DFT results

crystal, system, functional, remark, atoms-in-molecules (AIM) charge on Ta in the ground state [e], "QTAIM charge of Ta in the presence of the core hole, including the hole's charge [e]"
bare Ta(110), "surface Ta atom (bonded to H and 10 Ta; level with the adsorbate-free surface's top heavy atom; one of 2 alike) beside reacted C2H4 (split into C2H2 (on Ta) and 2 × H (on Ta)), coverage 0.81 per nm²", r2SCAN on r2SCAN+rVV10 geometries, other products may be lower, 0.10, -0.61